First-principles data

N on O's site next to interstitial Li in alpha-quartz SiO2 (space group P3221) (charge +1, C1 symmetry) was studied in r2SCAN, where its average N–Si bond length over 2 bonds to the defect N equals 1.724 angstrom and its net μ_spin equals 1 μ_B.